Calculated properties

RPBE ΔSCF on r2SCAN+rVV10 geometries run on pristine W(110), surface W atom (bonded to 10 W, and to N of the adsorbate; 0.1 Å above the adsorbate-free surface's top heavy atom; one of 2 alike) beside the adsorbed product of the step NMe2* → MeN=CH2* + H* (earlier: NMe2 is adsorbed alone), adsorption density 0.88 nm⁻² (remark: its lab check passed, but had no case like this; the product may have lower forms) finished: W 4f7/2 core-level binding energy relative to EF (calibrated against one experimental peak) = 31.28 eV, W 4f7/2 relative binding energy (substrate line set to zero) = -0.11 eV